interstitial O in amorphous In-Ga-Zn oxide (In:Ga:Zn = 2:1:1), at a site where it rests at charge 0 as a peroxide ion, with O bonded to In at 2.25 Å, In at 2.38 Å, In at 2.43 Å, and O bonded to In at 2.27 Å, Ga at 2.34 Å, In at 2.47 Å, Fermi level at the conduction band minimum, against ½O2
functional: r2SCAN
remark: a learned potential made the glass; not checked against measurements, and a related check on crystals missed; one site in one model; includes a lasting rearrangement of the glass
defect formation energy, q = -2: -0.70 eV

adsorbed SiBr4 on hydroxylated anatase-TiO2(001), 4.7 terminal OH/nm², coverage 0.78 per nm², intact
functional: RPBE-D3//r2SCAN+rVV10
remark: not checked against measurements; the real surface's reconstruction is left out
E_ads (negative for stable adsorption): -0.20 eV

α-As2Te3, Zr-on-As substitution (ZrAs), on the 4i site with 6 Te neighbours at a mean 2.87 Å
functional: HSE06
remark: spin-orbit coupling matters here, and is left out; less sure for a partly filled d or f shell; a charge may not be stable; this method missed its lab check
ε(+/3-) − Ev: 0.68 eV
Ec − ε(+/3-): 0.08 eV

H_i defect in amorphous In-Ga-Zn oxide, cation ratio In:Ga:Zn = 1:4:1, 174-atom sample no. 6
functional: HSE06 (relaxed in HSE06) + transition-state theory with r2SCAN prefactors
remark: a learned potential made the glass; the activation energy is too high, to judge by measurements
trap-limited defect diffusivity at 100 °C as log10(D in cm²/s), EF at the CBM, trapping in charge state -1: -21.0
trap-limited defect diffusivity at 200 °C as log10(D in cm²/s), EF at the CBM, trapping in charge state -1: -16.8
trap-limited defect diffusivity at 300 °C as log10(D in cm²/s), EF at the CBM, trapping in charge state -1: -14.0
trap-limited defect diffusivity at 400 °C as log10(D in cm²/s), EF at the CBM, trapping in charge state -1: -12.1

gaseous [SbF3]2
functional: PBE0-D3(BJ)
molecular dipole moment: 0.02 D
energy of the highest occupied molecular orbital: -9.62 eV
calculated HOMO–LUMO gap: 7.65 eV
zero-point energy (ZPE): 33.2 kJ mol⁻¹
standard molar entropy S°_m(298 K): 460 J/(mol K)
wavenumber of the strongest IR-active mode in the harmonic approximation: 568 cm-1

a-HfAl2O5, reaction Al-O + NH3 → Al-NH2 + H-O of one molecule with one Al-O bond, at one 1.8 Å bond picked for a low transition state, with the attacked Al bonded to 4 O, and the leaving O to 3 Al at angles of 120° and 131° to the bond, with the molecule beside it, before it reacts
functional: r2SCAN+rVV10
remark: a learned potential made the glass; other bonds change too
Al–O distance for the scissile bond (attacked to departing atom): 3.23 angstrom
d(Al–N) between the attacked atom and the N from the molecule: 2.97 angstrom
interatomic distance between the reacting molecule's N and the migrating H: 1.02 angstrom
internuclear distance r from the migrating H to the leaving-group O: 3.33 angstrom

gas-phase silyl group transfer between SiH3N(CH3)2 and SiH4 producing Si2H6 and HN(CH3)2
functional: transition-state theory with Eckart tunneling on ωB97M-V//ωB97X-D3(BJ)
remark: not checked against measurements
log10(k∞/k_coll) at 100 °C: -28.3
log10(k∞/k_coll) at 200 °C: -23.0
log10(k∞/k_coll) at 300 °C: -19.6
log10(k∞/k_coll) at 400 °C: -17.2

CsCl-type TiBe, r2SCAN structure
functional: r2SCAN
Sharvin conductance per unit area through the (001) plane: 0.248 ×10¹⁵ S/m²
Sharvin conductance per unit area through the (110) plane: 0.250 ×10¹⁵ S/m²
Sharvin conductance per unit area through the (111) plane: 0.251 ×10¹⁵ S/m²